Formula & Method & Remark & Result \\
\hline
lone Ir adatom at a square-microfaceted A step on Pt(111) & transition-state theory on r²SCAN+rVV10 with PBEsol's prefactor & this method missed its lab check on barriers; functionals disagree on its spin; the slab's magnetism may be an artefact & terrace hopping rate per path at 25 °C 5.4e+07 s⁻¹; terrace hopping rate per path at 100 °C 4.9e+08 s⁻¹; terrace hopping rate per path at 250 °C 6e+09 s⁻¹; terrace hopping rate per path at 400 °C 2.4e+10 s⁻¹ \\
lone Pt adatom on stepped Al(111) at the B step (triangular microfacet) & transition-state theory on PBEsol with r²SCAN+rVV10's prefactor & the same calculation in r2SCAN+rVV10 missed its lab check on barriers; the adatom is metastable, as it's lower once it enters or rearranges the surface; the prefactor is assumed, and may be tenfold off; only a scale, as the barrier is under 3 kT & terrace hopping rate per path at 400 °C 2e+11 s⁻¹ \\
lone In adatom at a square-microfaceted A step on Hf(0001) & transition-state theory on PBEsol & the same calculation in r2SCAN+rVV10 missed its lab check on barriers; only a scale, as the barrier is under 3 kT & terrace hopping rate per path at 250 °C 1.2e+11 s⁻¹; terrace hopping rate per path at 400 °C 2.3e+11 s⁻¹ \\
a single Hf adatom at an A step (with a square microfacet) of Ir(111) & transition-state theory on RPBE with r²SCAN+rVV10's prefactor & the same calculation in r2SCAN+rVV10 missed its lab check on barriers & terrace hopping rate per path at 25 °C 160000 s⁻¹; terrace hopping rate per path at 100 °C 4.4e+06 s⁻¹; terrace hopping rate per path at 250 °C 1.9e+08 s⁻¹; terrace hopping rate per path at 400 °C 1.5e+09 s⁻¹ \\
lone Ni adatom at a square-microfaceted A step on Ag(111) & transition-state theory on r²SCAN+rVV10 & this method missed its lab check on barriers; functionals disagree on its spin; only a scale, as the barrier is under 3 kT & terrace hopping rate per path at 100 °C 1.8e+11 s⁻¹; terrace hopping rate per path at 250 °C 3.6e+11 s⁻¹; terrace hopping rate per path at 400 °C 5.4e+11 s⁻¹ \\
single Fe adatom at a close-packed step of Au(100) & transition-state theory on r²SCAN+rVV10 & this method missed its lab check on barriers & terrace hopping rate per path at 25 °C 0.0013 s⁻¹; terrace hopping rate per path at 100 °C 1.7 s⁻¹; terrace hopping rate per path at 250 °C 6400 s⁻¹; terrace hopping rate per path at 400 °C 610000 s⁻¹ \\
lone Pd adatom on stepped Rh(111) at the B step (triangular microfacet) & transition-state theory on r²SCAN+rVV10 with PBEsol's prefactor & this method missed its lab check on barriers; the slab's magnetism may be an artefact; only a scale, as the barrier is under 3 kT & terrace hopping rate per path at 400 °C 1.4e+11 s⁻¹ \\
lone Sn adatom at a square-microfaceted A step on Pd(111) & transition-state theory on r²SCAN+rVV10 with PBEsol's prefactor & this method missed its lab check on barriers; the slab's magnetism may be an artefact; only a scale, as the barrier is under 3 kT & terrace hopping rate per path at 250 °C 1.2e+11 s⁻¹; terrace hopping rate per path at 400 °C 2.2e+11 s⁻¹ \\